Computed values

Compound & Symmetry & Method & 450 nm reflectance [%] & 550 nm reflectance [%] & 633 nm reflectance [%] & 650 nm reflectance [%] \\
\hline
In₅NiLa & P4/mmm & r2SCAN & 63 & 65 & 65 & 65 \\
BiAu₂Ca & Amm2 & r2SCAN & 59 & 70 & 65 & 63 \\
PtRh₂V & Ama2 & r2SCAN & 72 & 73 & 71 & 69 \\
Hf4C2BiS & P-6m2 & r2SCAN & 46 & 54 & 57 & 57 \\
Sn₃Pt₄Ba₂Ge & P4̄m2 & r2SCAN & 43 & 59 & 66 & 67 \\
AlPtSe₄ & P2/m & r2SCAN+rVV10 & 41 & 41 & 40 & 40 \\
Pd₄NaAs₃ & Imm2 & r2SCAN & 52 & 57 & 55 & 54 \\
Pt5Be4Zn & P4/mmm & r2SCAN & 50 & 58 & 61 & 61 \\
Zn₂Ru₂Ge & P4/mbm & r2SCAN & 46 & 42 & 46 & 47 \\
Ba₆P₂Br₃Cl & C2/m & r2SCAN+rVV10 & 16 & 16 & 11 & 9 \\
Sn₃MgTe₄ & P4/mmm & r2SCAN+rVV10 & 62 & 58 & 71 & 71 \\
PtRh₂Co & P4/mmm & r2SCAN & 73 & 74 & 76 & 76 \\
Al₃CuZr₃Ge₂ & P6̄2m & r2SCAN & 51 & 56 & 53 & 54 \\
GaCuRhCa₂ & Imm2 & r2SCAN & 50 & 54 & 52 & 53 \\
Pt₂YGe₃ & C2/m & r2SCAN & 54 & 54 & 56 & 56 \\
Zr₅HfC₅ & C2/m & r2SCAN & 40 & 44 & 51 & 51 \\
Ir₃Y₂Ge₅ & Ibam & r2SCAN & 43 & 42 & 41 & 43 \\
Bi₂PdCa₂ & C2/m & r2SCAN+rVV10 & 38 & 37 & 39 & 41 \\
Zr₅Si₃Bi & P6₃/mcm & r2SCAN & 47 & 48 & 56 & 56 \\
Hf3Rh4Cu & Pmmm & r2SCAN & 48 & 50 & 49 & 49 \\
PtMg₃Ca & P2₁/m & r2SCAN & 65 & 71 & 75 & 76 \\
BaPdAsO6 & P312 & r2SCAN & 21 & 17 & 13 & 12 \\
Zr2GaAl2 & Fdd2 & r2SCAN & 49 & 49 & 52 & 52 \\
Ir₂RhZr₃ & Immm & r2SCAN & 48 & 50 & 57 & 57 \\
RhAu5Zn6 & Immm & r2SCAN & 57 & 60 & 73 & 75 \\
InZn₁₁Pd & C2/m & r2SCAN & 80 & 80 & 79 & 79 \\
PtNi₂Fe₅ & I4/mmm & r2SCAN & 56 & 61 & 62 & 62 \\
ordered Ta₀.₅Nb₀.₅Pd & Pmmm & r2SCAN & 48 & 64 & 69 & 69 \\
Ga₃ZnCa & I4mm & r2SCAN & 58 & 60 & 64 & 64 \\
Al₃PdHf₂ & P6₃/mmc & r2SCAN & 46 & 52 & 52 & 51 \\
Au₃LaGe & Cm & r2SCAN & 49 & 58 & 64 & 66 \\
Sn₂IrNiLa & P4/nmm & r2SCAN & 42 & 51 & 52 & 52 \\